Calculated properties

We ran r2SCAN+rVV10 with HSE06 band edges on Ba incorporated on the Rb sublattice in RbAuSe (Cmcm) and found that its no. of unpaired electrons for defect charge +1 is 0.00, its no. of unpaired electrons for defect charge 0 is 1 and its no. of unpaired electrons for defect charge -1 is 0.00.
When the (101̄7) surface of TlGdTe₂ (R3̄m) (terminated by a half-occupied layer of Tl, with Te beneath, from the bulk band edges) is calculated with HSE06, the IP is 3.94 eV.
We ran r²SCAN on the (001) surface of Hf₄AlSi₄ (C2/m) (terminated by a half-occupied layer of Al, with HfSi beneath) and found that its Al surface-atom displacement along the outward normal, referenced to the slab center is -0.15 Å.
We ran r2SCAN with HSE06 band edges on La incorporated on the Ca sublattice in Na₂Ca₃Si₆O₁₆ (P1̄) (Wyckoff position 2i (0.4, 0.65, 0.98), at the chemical potential limit that most favours the defect) (remark: further charges may be stable) and found that its defect formation energy ΔHD,q (q = +1, EF = EV) is -3.88 eV.
When a disordered solid solution of CuIn₀.₁Al₀.₉Te₂ (I4̄2d) is calculated with HSE06, the calculated energy band gap is 2.02 eV.
We ran r²SCAN on the (0001) surface of HfSe (P6̄m2) (terminated by a half-occupied layer of Se, with Hf beneath) and found that its surface energy per unit area is 1.47 J/m².
When the (110) surface of Cu₂MgGeSe₄ (I4̄2m) (Se-terminated, with 2 Cu beneath) is calculated with r²SCAN, the WF is 5.66 eV.
When the (101̄1) surface of EuMn₂As₂ (P3̄m1) (Mn-terminated, with As beneath) is calculated with r²SCAN, the WF is 3.04 eV.
We ran HSE06 on interstitial H in YAlO3 (Pnma) and found that its charge-state transition level (+/-) referenced to the VBM is 4.68 eV and its charge-state transition level (+/-) under the CBM is 2.75 eV.
When the (130) surface of YBO₂Se (Cmc2₁) (Se-terminated, with O beneath, from the bulk band edges) is calculated with r²SCAN, the IP is 6.28 eV.
When migration of the Ti interstitial in wurtzite ZnO (net charge +4) is calculated with CCSD(T) embedded in RPA+ (remark: In r2SCAN a form with the displaced host atom further from the guest, or the host further rearranged, lies up to 0.5 eV below the lowest compact form; this method missed its lab check), the (0 0 1) in-plane migration barrier is 1.48 eV.
We ran r2SCAN+rVV10 on Sn₄Te₅ (P3̄m1) and found that its electronic density of states N(EF) with SO coupling is 0.41 per eV per atom.
We ran DD-RSH-CAM on a missing F atom in LiTiF₅ (C2/c) (site (0.03, 0.26, 0.46), multiplicity 8, Wyckoff letter f) (remark: further charges may be stable) and found that its charge-state transition level (+/0) referenced to the VBM is 6.90 eV and its charge-state transition level (+/0) under the CBM is 3.90 eV.
We ran r²SCAN on the (011) surface of Sc₇Si₂Te₂ (Imm2) (Sc-terminated, with Sc and Te beneath) and found that its average surface energy is 0.88 J/m² and its directionally averaged mean tensile surface stress f is 1.0 N/m.
When interstitial O in Ge₂ON₂ (Cmc2₁) is calculated with HSE06, the charge-state transition level (0/2-) referenced to the VBM is 2.82 eV and the charge-state transition level (0/2-) under the CBM is 1.61 eV.
When the (111̄) surface of Cd₂Ge₂AsP₃ (C2) (CdP-terminated, with Ge beneath, from the bulk band edges) is calculated with r²SCAN, the IP is 5.19 eV.